DFT results

Task: estimate the rev-vdW-DF2 result for the band of the O-H stretch of hydrogen-bonded OH bonded to Si (one mode per cell) at the reacting site before the step O-HfCl2(OH)* + H2O → O-HfCl(OH)2* + HCl (earlier: HfCl4 binds at O-H and loses Cl as HCl, then H2O replaces the grafted group's Cl with OH, releasing HCl) on α-cristobalite SiO2(101) surface with 4.9 single silanol groups per nm² (slab model with a cell area of 1.6 nm²) (remark: such values missed their lab check in r2SCAN+rVV10).
Answer: harmonic vibrational wavenumber ν̃ 3277 cm-1

Task: estimate the r²SCAN+rVV10 result for the band of the antisymmetric Co-O stretch of O bonded to three Co (2 modes per cell) at the reacting site after the step MoO2Cl2 → MoOCl2* + O* on bare (0001)-oriented Co (slab model with a cell area of 0.8 nm²) (remark: such values missed their lab check in r2SCAN+rVV10; the product may have lower forms).
Answer: harmonic band position averaged over modes with intensities as weights 439 cm-1

Task: estimate the rev-vdW-DF2 result for the band of the bend of OH bonded to two Al (the highest in wavenumber of 3 such; 3 modes per cell) at the reacting site before the step O-H* + Si(nPr)Cl3 → O-Si(nPr)Cl2* + HCl on hydroxylated α-Al2O3(0001) (15.3 bridging OH/nm²) (slab model with a cell area of 1.4 nm²) (remark: such values missed their lab check in r2SCAN+rVV10).
Answer: harmonic band position averaged over modes with intensities as weights 909 cm-1

Task: estimate the PBEsol at r²SCAN's lattice result for B on Mg's site next to F on O's site in MgO [Fm-3m] (charge +2, Cs symmetry, local vibrational mode: the 3rd highest of 4, mostly of atoms other than the defect's B and F) (remark: its lab check passed, but had no case like this).
Answer: ω_harm 846 cm-1